Calculated properties

[r2SCAN] CdZnO2 (space group P3m1): E_f = -1.3 eV per atom
[r²SCAN+rVV10] Ga2I6Sn (space group R3, #146): E_f = -0.5 eV per atom
[r2SCAN] B6Nb4V (space group Cmmm, #65): E_f = -0.8 eV per atom
[r2SCAN] O9S3Sc2 (space group P63/m, #176): E_f = -2.2 eV per atom